CF adsorbed on Ru(0001), with a full layer of H in fcc hollows, coverage 0.99 per nm², intact
functional: r2SCAN+rVV10
remark: at best metastable, as a reacted form is lower in r2SCAN+rVV10; a bond of the surface opens
shortest bond from adsorbate C to surface Ru: 2.00 Å
largest change in C-F bond length on adsorption: 0.043 Å

CH<sub>3</sub>CO adsorbed at the Ru/Si-terminated (110) face of CsCl-type RuSi
functional: rev-vdW-DF2
shortest bond from adsorbate C to surface Ru: 2.05 Å
shortest bond from adsorbate O to surface Ru: 2.23 Å
C-H bond length within the adsorbate: 1.10 Å
C-C bond length within the adsorbate: 1.50 Å
C-O bond length within the adsorbate: 1.26 Å

CO adsorbed on Al-terminated RuAl(100) precovered with 5.6 I per nm², slab area 1.07 × 10⁻¹⁴ cm² per cell
functional: rev-vdW-DF2
remark: the surface itself rearranges
shortest bond from adsorbate C to surface Ru: 1.85 Å
C-O bond length within the adsorbate: 1.18 Å